Computed values

[r²SCAN] tetragonal Ba4SbTe2Cl (#139), (100) slab, slab thickness = 10.3 Å: surface energy = 0.3 J/m²
[PBEsol] tetragonal Y3PdCu2 (#123), (110) slab, slab thickness = 9.7 Å: surface energy = 1.2 J/m²
[PET-MAD-S 1.6 (machine-learned potential)] tetragonal Hf5AlPb2 (#140), (101) slab, slab thickness = 7.4 Å: surface energy = 1.7 J/m²
[HSE06] Na2LiCoH6 (P-3m1), (11-20) surface, 5.0 Å film: surface energy = 0.4 J/m²
[BLYP] BaPdAg2In4 (R-3m), (10-10) surface, 5.4 Å film (remark: doubtful: it includes the strain energy of another functional's geometry): surface energy = 0.3 J/m²
[r²SCAN] Ti3Ta2Ru4Co (P4mm), (110) surface, 6.4 Å film: surface energy = 2.4 J/m²
[PBEsol] cubic TiRuCoGe (#216), (110) slab, slab thickness = 6.3 Å: surface energy = 1.9 J/m²
[PBEsol] tetragonal Y2Sb (#129), (101) slab, slab thickness = 11.7 Å: surface energy = 1.4 J/m²
[PET-MAD-S 1.6 (machine-learned potential)] tetragonal BaAgGaGe2 (#119), (100) slab, slab thickness = 4.6 Å: surface energy = 0.7 J/m²
[r²SCAN] cubic MgPd2Sb (#225), (110) slab, slab thickness = 6.8 Å: surface energy = 0.8 J/m²
[r²SCAN] monoclinic ordered Sc2S2.5Se0.5 (#12), (010) slab, slab thickness = 7.4 Å: surface energy = 0.7 J/m²
[r²SCAN] cubic SrTl3 (#221), (111) slab, slab thickness = 11.3 Å: surface energy = 0.4 J/m²
[HSE12] trigonal CoCuSnBi (#156), (11-20) slab, slab thickness = 8.1 Å (remark: doubtful: it includes the strain energy of another functional's geometry): surface energy = 1.1 J/m²
[vdW-DF3-opt1] orthorhombic TiRh5 (#65), (100) slab, slab thickness = 3.8 Å (remark: doubtful: it includes the strain energy of another functional's geometry): surface energy = 2.8 J/m²
[PBEsol] TiMnFeAl (F-43m), (110) surface, 4.1 Å film (remark: doubtful): surface energy = 2.3 J/m²
[r2SCAN+SOC] tetragonal Ag4Zn5Al (#123), (110) slab, slab thickness = 7.9 Å (remark: doubtful: it includes the strain energy of another functional's geometry): surface energy = 1.1 J/m²
[MEAM (force field)] tetragonal CoPd3 (#139), (100) slab, slab thickness = 7.6 Å: surface energy = 1.9 J/m²
[r²SCAN] monoclinic Sc2Zr2N3 (#12), (001) slab, slab thickness = 5.4 Å: surface energy = 2.1 J/m²
[r2SCAN+SOC] Ag2GeS2Te (Imm2), (100) surface, 6.2 Å film (remark: doubtful: it includes the strain energy of another functional's geometry): surface energy = 0.3 J/m²
[r²SCAN] monoclinic CdZnGe2O6 (#15), (001) slab, slab thickness = 10.6 Å: surface energy = 1.1 J/m²
[PET-OMat-S (machine-learned potential)] hexagonal Ca3PdIn3Ge2 (#189), (10-10) slab, slab thickness = 6.3 Å: surface energy = 0.8 J/m²
[MACE-MPA-0 (machine-learned potential)] tetragonal YbRu2Ge2 (#139), (100) slab, slab thickness = 10.5 Å: surface energy = 1.6 J/m²
[WC] cubic SnPtGe (#216), (110) slab, slab thickness = 11.0 Å (remark: doubtful: it includes the strain energy of another functional's geometry): surface energy = 0.8 J/m²
[r²SCAN] trigonal BaLaAl2Ge2 (#164), (11-20) slab, slab thickness = 8.6 Å: surface energy = 0.9 J/m²
[PET-MAD-S 1.6 (machine-learned potential)] Na2HgF4 (C2/m), (010) surface, 6.8 Å film: surface energy = 0.5 J/m²
[vdW-DF2] orthorhombic GaAl2PSb2 (#44), (100) slab, slab thickness = 6.3 Å (remark: doubtful: it includes the strain energy of another functional's geometry): surface energy = 0.6 J/m²
[PET-OMAD-S (machine-learned potential)] tetragonal ordered Ba0.8Sr0.2Zn (#123), (101) slab, slab thickness = 11.6 Å: surface energy = 0.5 J/m²
[r2SCAN+SOC] orthorhombic Au6Ag2Ge (#65), (010) slab, slab thickness = 14.1 Å: surface energy = 1.0 J/m²
[HSE06] orthorhombic Pd2PtGe2 (#36), (010) slab, slab thickness = 13.6 Å (remark: doubtful: it includes the strain energy of another functional's geometry): surface energy = 1.0 J/m²
[PET-MAD-S 1.6 (machine-learned potential)] TaMo3 (C2/m), (100) surface, 7.9 Å film: surface energy = 3.4 J/m²
[PBEsol] tetragonal Ba5Mg (#123), (110) slab, slab thickness = 9.2 Å: surface energy = 0.4 J/m²
[LDA] tetragonal Sr2Pd (#140), (101) slab, slab thickness = 7.6 Å (remark: doubtful: the cell's symmetry or starting geometry may have kept it from a lower structure): surface energy = 0.7 J/m²